Computed values

When interstitial B in monoclinic HfO2 (No. 14) (net spin 0 μB at charge +3 and 1 μB at charge +2, in a metastable form at charge +2) is calculated with HSE06 (remark: one charge is never the lowest (negative U); such energies were too low in their lab check), the vertical photoionisation energy for electron release from charge state +2 is 1.85 eV.